Compound; Space group; Method; Remark; Formation energy [eV per atom]
MgTiF6 (magnesium titanium fluoride); Fm-3m; PBEsol; -; -3.51
intermetallic Zr8LiPdAg2; I4/mmm; HSE06; -; -0.18
MoSi2-type Ti2Zn; -; PBEsol; -; -0.16
Pt1 S2 Se2 Zr1; P-3m1; rVV10; -; -1.02
intermetallic HfTa3Nb4; P4/mmm; r2SCAN-L; -; 0.04
CdSnSe (cadmium tin selenide); P3m1; LDA; -; -0.17
Ti2Zr2BiSb (titanium zirconium bismuth antimonide); Cmcm; HSE06; -; -0.37
Ga2Al3Sb5 (gallium aluminum antimonide); R3m; SG4; -; -0.04
Cr3Si-type Nb3Pt; -; vdW-DF-cx; -; -0.40
La2AuZnSi2 (lanthanum gold zinc silicide); P-6m2; AM05; doubtful: it includes the strain energy of another functional's geometry; -0.74
ZrWTiN2 (zirconium tungsten titanium nitride); Cc; r²SCAN; -; -1.17
Al6 N1 P5; P3m1; HSE06; -; -0.67